First-principles data

- PbP6N12H4 (Fmm2): hybrid DFT (HSE06) calculated E_gap 4.92 eV